DFT results

Ni2CuAl (I-4m2), (100) surface, 7.1 Å film by PBEsol → work function Φ 4.71 eV
ZrPt2Si2(100) (P4/nmm, tetragonal), 5.8 Å film by r2SCAN+SOC → work function Φ 4.73 eV
Cr2Mn (P-3m1), (10-11) surface, 9.9 Å film by HSE06 → work function Φ 3.90 eV
NbPd8(100) (I4/mmm, tetragonal), 16.5 Å film by r2SCAN+D3(BJ)-ATM → work function Φ 4.70 eV
TaMo2S3Se3 (Cm), sheet, 1 layer by HISS (remark: doubtful) → work function Φ 5.94 eV
LaTiSb2(101) (P4/nmm, tetragonal), 11.9 Å film by OFR2 → work function Φ 3.99 eV
LaAuCu2, slab cut parallel to the (11-20) plane, about 9 Å thick (on the ordered crystal's own axes), with Ag for the outermost Au by HSE06 (remark: doubtful: this k-mesh is coarse for a metal) → work function Φ 3.56 eV
V3WRu2(010) (Cmmm, orthorhombic), 12.7 Å film by LDA → work function Φ 4.99 eV
W4AlSe8(001) (F-43m, cubic), 5.1 Å film by r²SCAN → work function Φ 4.44 eV
FeCoPt4Ni4(110) (P4mm, tetragonal), 5.6 Å film by PBEsol → work function Φ 5.29 eV
SrPt2ZnGe, slab cut parallel to the (100) plane, about 9 Å thick (on the ordered crystal's own axes), with Ir for the outermost Pt by WC → work function Φ 3.87 eV
Th2NSbO(100) (I-4m2, tetragonal), 12.0 Å film by r²SCAN → work function Φ 3.16 eV